Simulation summary

tavorite VPO₄F, T = 600 K
functional: r2SCAN+U
cubic-to-harmonic force ratio in percent at classical thermal displacements: 20
percentage contribution of four-phonon processes to the scattering of heat-carrying phonons: 17
off-diagonal contribution to lattice thermal conductivity in percent: 17

AlNaK₂F₆ in Fm3̄m, T = 300 K
functional: r²SCAN
cubic-to-harmonic force ratio in percent at classical thermal displacements: 19
percentage contribution of four-phonon processes to the scattering of heat-carrying phonons: 31
off-diagonal contribution to lattice thermal conductivity in percent: 15

SnCu₃Ba₄O₉ in Pm3̄n, T = 600 K
functional: r²SCAN
cubic-to-harmonic force ratio in percent at classical thermal displacements: 26
percentage contribution of four-phonon processes to the scattering of heat-carrying phonons: 9
off-diagonal contribution to lattice thermal conductivity in percent: 28

inverse Heusler CoFe₂Ge, T = 300 K
functional: r²SCAN
cubic-to-harmonic force ratio in percent at classical thermal displacements: 16
percentage contribution of four-phonon processes to the scattering of heat-carrying phonons: 9
off-diagonal contribution to lattice thermal conductivity in percent: 2

Cd₂Ge₂AsP₃ in C2, T = 300 K
functional: r²SCAN
cubic-to-harmonic force ratio in percent at classical thermal displacements: 18
percentage contribution of four-phonon processes to the scattering of heat-carrying phonons: 11
off-diagonal contribution to lattice thermal conductivity in percent: 1

V₂MnBaLi₂O₈ in P3̄, T = 600 K
functional: r2SCAN+U
cubic-to-harmonic force ratio in percent at classical thermal displacements: 23
percentage contribution of four-phonon processes to the scattering of heat-carrying phonons: 15
off-diagonal contribution to lattice thermal conductivity in percent: 28

IrF3 in R-3c, at 600 K
functional: r²SCAN
cubic-to-harmonic force ratio in percent at classical thermal displacements: 23
percentage contribution of four-phonon processes to the scattering of heat-carrying phonons: 26
off-diagonal contribution to lattice thermal conductivity in percent: 5

monoclinic W₂HoKO₈, T = 600 K
functional: r²SCAN
cubic-to-harmonic force ratio in percent at classical thermal displacements: 20
percentage contribution of four-phonon processes to the scattering of heat-carrying phonons: 18
off-diagonal contribution to lattice thermal conductivity in percent: 32

V₃Zn₂O₈ in P1, T = 600 K
functional: r2SCAN+U
cubic-to-harmonic force ratio in percent at classical thermal displacements: 23
percentage contribution of four-phonon processes to the scattering of heat-carrying phonons: 14
off-diagonal contribution to lattice thermal conductivity in percent: 19

olivine CoMgSiO₄, T = 300 K
functional: r2SCAN+U
cubic-to-harmonic force ratio in percent at classical thermal displacements: 14
percentage contribution of four-phonon processes to the scattering of heat-carrying phonons: 5
off-diagonal contribution to lattice thermal conductivity in percent: 6

β-Ge₃N₄ in P6₃/m, T = 300 K
functional: r²SCAN
cubic-to-harmonic force ratio in percent at classical thermal displacements: 13
percentage contribution of four-phonon processes to the scattering of heat-carrying phonons: 6
off-diagonal contribution to lattice thermal conductivity in percent: 0.00

MgNa₂GeO₄ in Pc, T = 300 K
functional: r²SCAN
cubic-to-harmonic force ratio in percent at classical thermal displacements: 17
percentage contribution of four-phonon processes to the scattering of heat-carrying phonons: 8
off-diagonal contribution to lattice thermal conductivity in percent: 6